DFT results

Si: silicon with 1 B added and 3 Si removed, in charge state −2, structure f5aa0b by r2SCAN meta-GGA → energy from the start 0.00 eV